Calculated properties

- CoGe2Al6 (P-62m): BEEF-vdW density of states within about 0.2 eV of the Fermi energy 0.232 states/eV per atom
- F₆O₂PSb (P1̄): PBE0+SOC computed bandgap energy 7.72 eV
- rhombohedral perovskite potassium niobate, +0.5% equibiaxial strain in (101̄0): HSE06 computed bandgap energy 3.58 eV
- AgInSn₂ (P4/mmm): PET-MAD-S 1.6 (machine-learned potential) bulk modulus K 47 GPa